Task: estimate the RPBE//r2SCAN+rVV10 result for the etch step (*N)2SiF2 + HF(g) + H2O(g) → (*N)SiF3 + *NH + H2O(g) (HF breaking the Si-N back bond, with H2O as the proton's relay; once the site has reacted with 1 HF) on amorphous Si3N4 with 4.3 F and 4.3 NH per nm² (at the Si that starts bonded to F at 1.58, F at 1.58, N at 1.72 and N at 1.74 Å, whose 1.72 Å bond breaks, 1.16 nm² cell) (remark: r2SCAN+rVV10 missed its lab check on barriers; its edge-sharing tetrahedra may be unusually reactive; one patch of a glass that a learned potential made; one site of one small amorphous model; the saddle covers only part of the step; the surface is metastable, as it has a lower form).
Answer: ΔE‡ relative to the adsorbed reactants 1.36 eV, transition state energy E_TS referenced to the free reactants 0.85 eV and energy barrier for the back reaction from the adsorbed product complex 1.69 eV

Task: estimate the PBEsol result for vacancies created by randomly removing Si atoms in hafnium disilicide [Cmcm, orthorhombic] (9% of Si sites, equivalent to 5.9 per 100 total lattice sites).
Answer: minimum Hf–Hf nearest-neighbor distance 3.37 angstrom, minimum Hf–Si nearest-neighbor distance 2.60 angstrom and minimum Si–Si nearest-neighbor distance 2.34 angstrom

Q: What does one-shot HSE06 on r2SCAN+rVV10 orbitals and geometries give for a slab model of the orthorhombic Pca21 ZrO2 (100) surface (free-standing, 6 cation layers) (polar c axis, coverage of 2 H2O per 26 Å² on each face) (remark: not checked against measurements; sensitive to the arrangement of H)?
A: The change in ionization potential relative to the bare film (from the bulk VBM, averaged over both surfaces) is -1.49 eV.

Q: What does HSE06 give for a Ca-on-Zn substitution (Ca_Zn) in wurtzite zinc oxide [P6_3mc, hexagonal]?
A: The d_min(Ca–O), q = 0 is 2.16 angstrom and the off-center displacement of Ca (charge state 0) is 0.02 angstrom.

Q: What does r2SCAN give for Mg at the Σ3 (111)[1-10] symmetric tilt grain boundary in bcc Mo (one solute atom per 0.69 nm²) (remark: this method missed its lab check)?
A: The ΔE_seg for the most stable segregation site, bulk Mo substitutional reference (negative = attractive) is -0.64 eV.

Task: estimate the CCSD(T)//ωB97X-D3(BJ) result for the gas-phase protolysis Si(CH3)4 + HCOOH → Si(CH3)3(OCHO) + CH4 (remark: the same calculation in ωB97M-V missed its lab check on activation energies).
Answer: activation enthalpy ΔH‡ at 298 K for the singlet pathway from isolated reactants 175.8 kJ/mol

Q: What does r2SCAN give for the complex formed by two interstitial carbon atoms in copper dialuminide [I4/mcm, tetragonal] (θ-phase supercell with 96 lattice sites, C–C distance 3.16 Å, 2 shared host neighbours, 5 Al around each C)?
A: The relaxation volume change ΔV_rel on pairing is -1.8 Å^3, the max. displacement of a matrix atom is 0.47 angstrom, the QTAIM atomic charge q(C) is -2.78 e and the shortest carbon-aluminum distance is 1.95 angstrom.

Task: estimate the CCSD(T)-corrected RPA+rSE//r2SCAN+rVV10 result for HBr on the Si(100)-(2×1):Cl surface, one Cl on every dimer atom (intact molecule, surface coverage 0.85 nm^-2) (remark: not checked against measurements).
Answer: adsorbate binding energy E_b (more negative = stronger binding) -0.17 eV

Task: estimate the CCSD(T)//ωB97X-D3(BJ) result for gaseous ScF2 (name: scandium difluoride) (remark: not checked against measurements).
Answer: ionization energy without geometry relaxation 7.16 eV, EA (vertical) 1.31 eV, adiabatic electron affinity (EA_a) 1.35 eV and first VDE of the corresponding monoanion 1.42 eV

Task: estimate the RPBE//rev-vdW-DF2 result for the reaction CNH* → NH* + C* on Al-terminated RuAl(100).
Answer: activation energy from the adsorbed reactant 1.23 eV

Task: estimate the ωB97M-V without VV10//ωB97X-D3(BJ) result for gaseous Mo(CO)2(N2) (name: dicarbonyl(dinitrogen)molybdenum).
Answer: permanent dipole moment (PDM) 5.90 D

Task: estimate the RPBE result for Ga2RuLi [Fm-3m, cubic] (remark: not checked against measurements).
Answer: ρ₀λ product (constant mean free path approximation) 8.93 ×10⁻¹⁶ Ω m²